Computed values

1,3-dimethylimidazol-2-ylidene adsorbed on α-cristobalite SiO2(101) with 2.4 OSiMe3 and 2.4 OH per nm², adsorbed without dissociation, 0.61/nm²; r²SCAN+rVV10 (remark: distant slab atoms move, so it may depend on the cell's size; one of several forms of this termination); energy cost of deforming the surface to its adsorbed geometry: 0.56 eV; adsorbate deformation energy: 0.05 eV; adsorbate-surface interaction energy relative to the deformed fragments: -1.70 eV; ΔE<sub>c</sub>,nl on adsorption (nonlocal dispersion term): -0.49 eV
atomic O adsorbed on hydroxylated monoclinic HfO2(-111), with 2.3 terminal OH and 2.3 bridging OH per nm², at an adsorbate coverage of 0.76 per square nanometre; r²SCAN+rVV10; energy cost of deforming the surface to its adsorbed geometry: 0.56 eV; adsorbate-surface interaction energy relative to the deformed fragments: -3.17 eV; ΔE<sub>c</sub>,nl on adsorption (nonlocal dispersion term): -0.11 eV; ΔZPVE upon adsorption: 0.09 eV; largest harmonic wavenumber of the adsorbed species: 907 cm^-1